According to r2SCAN+U+rVV10 shifted to the HSE06 gap, Mn₂LiRb₃Br₈ (No. 164) has a long-wavelength refractive index of 1.72, a high-frequency relative permittivity of 2.96, a refractive index at 589 nm of 1.75, a long-wavelength Δn of 0.029, a double refraction for 589 nm light of 0.031 and an Abbe number of 32.

According to r2SCAN shifted to the HSE06 gap, GaCa₃As₃ (No. 62) has a long-wavelength refractive index of 3.06, a high-frequency relative permittivity of 9.36, a refractive index at 589 nm of 3.51, a long-wavelength Δn of 0.071, a double refraction for 589 nm light of 0.168 and a direct absorption onset at α = 1 μm⁻¹ of 1.31 eV.